Calculated properties

formula	case	functional	remark	¹³C Fermi contact term a [MHz]	¹³C anisotropic hyperfine parameter b (A∥ = a + 2b) [MHz]
4H-carborundum	defect pair of aluminum replacing silicon and vanadium replacing silicon, 4H polytype, charge -1, spin 1/2, on the hexagonal site of Si and the quasi-cubic site of Si, about Cs symmetry, nucleus: C with 2 Si at 1.84 Å, 1 V at 1.92 Å and 1 Al at 2.00 Å, 1.92 Å from the atom with the most spin	r2SCAN on HSE06 geometries	in a test radical the isotropic part was over 25% off the all-electron value	-20.3	-2.57
diamond (carbon)	magnesium–vacancy pair (MgC–VC), charge -1, spin 3/2, about C2h symmetry, nucleus: C with 4 C at 1.53 to 1.55 Å, 2.41 Å from the atom with the most spin, mean of 4 alike, the lower in isotropic coupling's size of 2 such	r2SCAN on HSE06 geometries	the ground state is unsure; in a test radical the isotropic part was over 25% off the all-electron value	7.31	1.29